formula; symmetry; system; method; remark; result
TbTh2Al6; P6/mmm; interstitial H atom; DFT (r2SCAN); 4f moments left out; "binding energy of a single interstitial H atom 0.39 eV; excess volume of the cell with one added H atom over the pristine cell 4.1 Å^3; M_tot(host cell + one H atom) − M_tot(host cell) 0.00 Bohr magnetons"
LaZrSi; P4/nmm; -; DFT (r2SCAN); -; enthalpy of formation -0.65 eV per atom